V₂MoFe in P4/mmm, no. 123, neutral Mo on the vanadium site (Mo_V), 32-atom cell by PBEsol -> density of states within about 0.4 eV of the Fermi level 0.927 states/eV per atom
MnCu2Ga in P4/mmm by LDA -> density of states within about 0.4 eV of the Fermi level 0.485 states/eV per atom, largest spin moment on one atom 2.997 μB